Formula; Case; Method; Remark; ⁶⁹Ga isotropic hyperfine coupling [MHz]; ⁶⁹Ga anisotropic hyperfine parameter b (A∥ = a + 2b) [MHz]
GaN; pair made of substitutional In on the Ga site and substitutional Li on the Ga site, charge 0, spin 1, about C1 symmetry, nucleus: Ga with 4 N at 1.92 to 1.94 Å, 1.94 Å from the atom with the most spin; r2SCAN on HSE06 geometries; "the isotropic part lacks core polarization; in a test radical the isotropic part was over 25% off the all-electron value"; -51.9; 0.91
monoclinic Ga2O3; pair made of substitutional Mg on the Ga site and substitutional N on the O site, charge +3, spin 1/2, on the O site with 3 Ga at a mean 1.91 Å and the Ga site with 6 O at a mean 2.00 Å, about C1 symmetry, nucleus: Ga with 6 O at 1.89 to 2.25 Å, 3.01 Å from the atom with the most spin; PBEsol on HSE06 geometries; the isotropic part lacks core polarization; 12.4; 1.10